Simulation summary

compound; space group; case; method; mean atomic volume [Å3/atom]
α-sodium azide; -; P = 4.5 GPa; rev-vdW-DF2; 12.2
MgZnO2; I-42d; -; PBE+D3(BJ); 12.1
Pb2HfZrO6; Fm-3m; -; SevenNet-l3i5 (machine-learned potential); 14.6
trigonal Li4CS6O; P31m, No. 157; -; PBE+D4; 15.2
orthorhombic TaTi3Si2Ge2; Pmmm, No. 47; [010] axis strained uniaxially by +3%; DFT (r2SCAN); 15.8
Sr2TiSnO6; P4/mmm; -; SevenNet-l3i5+D3(BJ) (machine-learned potential); 12.8
orthorhombic Sc2GaAlN4; Pmmm, No. 47; P = 5 GPa; PET-MAD-S 1.6 (machine-learned potential); 10.0
HfTi3Nb2N6; P4/mmm; -; DFT (r2SCAN); 10.3